Within HSEsol, Sn3CSi (R3m, #160) is found to have a DOS within ~0.2 eV of E_F of 0.169 states/eV per atom.
Within r²SCAN, RhZr2Mg (P4mm, #99) is found to have a lattice parameter a of 3.252 angstrom, a lattice constant c of 7.439 angstrom, a calculated density of 6.535 g/cm³, a mean nearest-neighbour distance of 2.851 angstrom, a shortest Zr–X distance (X in the first shell) of 2.748 angstrom and a longest Zr bond length in the first coordination shell of 3.830 angstrom.
NiRuZrSi2 (I-4m2, #119) was studied in r²SCAN, where its ρ_ab (phonon-limited, 300 K) equals 26.02 micro-ohm cm, its 300 K lattice-scattering resistivity along c equals 14.24 micro-ohm cm, its EPC constant λ equals 0.364 and its electron mean free path at 300 K equals 6.855 nm.
GaKGe (P6_3/mmc, #194) was studied in PBEsol (remark: doubtful: the gap is so narrow that the bands may be inverted), where its hole effective mass (harmonic mean over directions) equals 0.039 m₀.
Within PBEsol, ZnSn3Ca2 (P1, #1) is found to have a DOS within ~0.4 eV of E_F of 0.464 states/eV per atom.
Within HSE06, PtS6F2 (C2/m, #12) (on the lattice of NiS6F2) is found to have a computed minimum vertical band gap of 2.764 eV.
Within PBEsol, AgCu2RbTeSe (Cm, #8) is found to have a ΔE_f of -0.29 eV per atom.
TiVW (P3m1) was studied in PBEsol, where its intrinsic resistivity at 300 K equals 27.1 micro-ohm cm.
Within PBEsol, NbLaCaBaO6 (I-4, #82) is found to have a highest zone-center phonon frequency of the computed cell of 761.9 1/cm.
Pd3NbMg2 (P4/mmm, #123) was studied in HSE06, where its DOS within ~0.4 eV of E_F equals 0.347 states/eV per atom.
InGa3BBi5 (R3m) was studied in r²SCAN, where its DOS within ~0.2 eV of E_F equals 0.123 states/eV per atom.
Pt3Ti3GeSi2 (Imm2, #44) was studied in optB88-vdW (remark: doubtful: it includes the strain energy of another functional's geometry), where its ΔE_f equals -0.88 eV per atom.
Within PBEsol, V3Mn2Fe (P4/mmm) (remark: without LO-TO splitting) is found to have a top zone-centre optical mode of 327 1/cm.
Within MS2, Zn2MgSe2Te (P3m1, #156) is found to have a computed minimum vertical band gap of 0.924 eV.
Within PBEsol, Ta2WVC4 (Cmmm) is found to have a DOS within ~0.2 eV of E_F of 0.431 states/eV per atom, a G_Hill of 225.5 GPa, a Young's modulus E in the Hill approximation of 555.3 GPa, a Poisson's ratio ν_H in the Hill approximation of 0.231, a polycrystalline longitudinal elastic wave velocity v_l of 7.041 km/s and a shear sound speed (polycrystalline) of 4.164 km/s.
Within optPBE-vdW, Ba4PoTe3 (Pm-3m, #221) is found to have a CBM effective mass of 0.39 m₀.